First-principles data

- In0.9375Ga0.0625As/InP on AlAs0.375Sb0.625(001): HSE06 with spin–orbit coupling E_c(InP) - E_c(In0.9375Ga0.0625As) 0.466 eV, E_v(In0.9375Ga0.0625As) - E_v(InP) 0.417 eV, theoretical E_g(In0.9375Ga0.0625As) 0.334 eV, theoretical E_g(InP) 1.22 eV